Computed values

PBEsol predicts that polar Pca2₁ ZrO₂ with cation-site Al and anion-site F fractions of 6.25% and 3.12% respectively (stress-free, one quasi-random Zr30Al2O62F2 cell, single domain, axis 1 the long one and 3 along the polarization as counted from fluorite) (remark: not checked against measurements) has a stiffness matrix element C11 of 317 GPa, a stiffness matrix element C22 of 361 GPa, a stiffness matrix element C33 of 363 GPa, a stiffness matrix element C23 of 126 GPa, a stiffness matrix element C13 of 96 GPa and a stiffness matrix element C12 of 125 GPa. HSE06 predicts that Ti on Al's site next to interstitial H in wurtzite AlN (P63mc) (in its lowest form at each charge) (remark: not checked against measurements) has a relaxation volume of the defect with charge 0 of 5.5 Å3, a biaxial strain coefficient of the formation energy, (001) plane, tensile strain positive, charge state q = 0 of -93 meV/%, a dE_f/dε for uniaxial stress ∥ [100] (ε > 0 in tension, q = 0, min. over orientations) of -37 meV/% and a strain derivative of the defect formation energy for uniaxial stress along [100] (tensile strain positive), charge state 0, maximum over defect orientations of -25 meV/%. r2SCAN gives an In atom (bonded to 5 O; 3.40 Å from the defect) at interstitial H (charge -1; as H on metal; nearest metals Zn at 1.6 Å, Ga at 2.0 Å, Zn at 2.2 Å, Zn at 2.8 Å and Ga at 2.9 Å) in a-InGaZnO₄ cooled at a rate of 3 × 10¹² K/s (remark: not checked against measurements; a learned potential made the glass; usually not the lowest form at this charge; without the cell's charged background, about 0.2 eV higher per unit of positive charge; with the core hole its sign may differ) an In 1s binding energy shift without final-state effects, relative to the In average in the defect-free film of 0.35 eV and an In 1s binding energy shift without final-state effects, relative to the same atom in the absence of the defect of 0.12 eV. HSE06 on r2SCAN+rVV10 geometries predicts that wurtzite Al0.67Sc0.33N with B on 16.7% of the cation sites ((0001) film at -1% biaxial strain, one quasi-random Al24Sc16B8N48 cell, uniform polarization reversal through the layered hexagonal structure) (remark: not checked against measurements) has an energy barrier to polarisation reversal, ΔEb of 265.3 meV per formula unit.